Calculated properties

With r2SCAN, we obtain for Co<sub>5</sub>Ni<sub>4</sub>Ag<sub>3</sub> in #8 (remark: doubtful: it relaxed to a cell whose proportions differ from the given one's by over 8%) a calculated band gap of 0.00 eV.
With r²SCAN+SOC, we obtain for AgCu<sub>5</sub>Zn<sub>4</sub> in #123 a calculated band gap of 0.00 eV.